Calculated properties

[r2SCAN meta-GGA] Ca3Cu2O4Cl2 (I4/mmm, No. 139): electron DOS effective mass = 3.3 m₀, conduction-band effective DOS at 300 K = 1.5e+20 cm⁻³, energy difference from the first conduction band to the next with the same spin = 0.00 eV, valence-band hole effective mass = 0.51 m₀, hole DOS mass mdh = 3.0 m₀, 300 K effective density of valence-band states NV = 1.3e+20 cm⁻³
[r2SCAN meta-GGA] La2AlSi (Pmc21, No. 26): nearest-neighbour Al–Si distance = 2.58 Å, nearest-neighbour La–Si distance = 3.23 Å, nearest-neighbour La–Al distance = 3.24 Å
[r²SCAN+U] Sr2BiFeO6 (P21/c): electron m* at 8° relative to the a–b plane normal = 0.59 m₀, electron m* at 8° relative to the a axis = 0.66 m₀, electron effective mass along the b axis = 0.71 m₀
[r²SCAN+rVV10] C7H13O8N (P1, No. 1): effective mass of electrons = 5.60 m₀
[r2SCAN meta-GGA] Zr2BiP (P63/mmc, No. 194): elastic modulus c11 = 175 GPa, elastic modulus c12 = 69.9 GPa, elastic modulus c13 = 84.5 GPa, elastic modulus c33 = 190 GPa, elastic modulus c44 = 100 GPa
[r²SCAN+rVV10] LiC5H3O4N2·H2O (P1, No. 1): elastic modulus c24 = 8.7 GPa, elastic modulus c25 = 5.5 GPa, elastic modulus c26 = 22.1 GPa, elastic modulus c34 = 19.1 GPa, elastic modulus c35 = -8.9 GPa, elastic modulus c36 = 4.8 GPa
[r2SCAN meta-GGA] EuAcMg2 (P4/mmm): magnetic moment per atom = 0.00 μB/atom
[r2SCAN meta-GGA] Ta3Nb4Au (Pmmm, No. 47): DOS at the Fermi level = 0.94 per eV per atom